DFT results

crystal; symmetry; case; experiment; method; remark; magnetization M [μB/atom]
Co; Pm-3n; -; Co (hcp, P63/mmc): saturation moment per atom = 1.715 μB (0 K); r2SCAN+SOC; -; 1.84
Mn2Pd4InSb; R-3m; -; -; PBEsol; -; 1.06
RuCo2GeSi2; Amm2; +2% uniaxial strain parallel to [001]; -; HSE06; -; 0.33
Co2PtNi; P4/mmm; (001) in-plane biaxial strain of -1.6%; -; OFR2; -; 1.15
InRuO3; Pnma; -; -; HSE06; -; 0.20
Ti4Mn3Ru; Pmmm; (001) in-plane biaxial strain of -1.6%; -; r2SCAN; doubtful; 0.26
MnRuBr6; C2/m; (010) in-plane biaxial strain of -1.6%; -; r2SCAN+rVV10; -; 0.84
orthorhombic CuGeO3; Pmma; +4.5% shear strain between [001] and [100]; -; HSE06+D3(BJ); -; 0.20